Calculated properties

Ba₂PbZr₃O₉ (barium lead zirconium oxide) [#5] by r²SCAN => energy of mixing from PbZrO3 and BaZrO3 in the Amm2 structure 3.707 meV/atom
BaPb₂Zr₃O₉ (barium lead zirconium oxide) [#5] by optB86b-vdW (remark: doubtful: it includes the strain energy of another functional's geometry) => energy of mixing from PbZrO3 and BaZrO3 in the Amm2 structure 2.930 meV/atom